Computed values

crystal & symmetry & system & method & calculated direct band gap [eV] \\
\hline
IrSF & P3m1 & at 2 GPa & evGW0@r²SCAN & 3.171 \\